r2SCAN meta-GGA gives Ni14PtCu (space group Amm2) a magnetic moment of 0.64 μB/atom.

r²SCAN+rVV10 predicts that NaBiMgCl<sub>6</sub> (space group P-31c) has an average Bader charge of Na of 0.89 e, an average Bader charge of Bi of 1.77 e, an average Bader charge of Mg of 1.74 e and an average Bader charge of Cl of -0.73 e.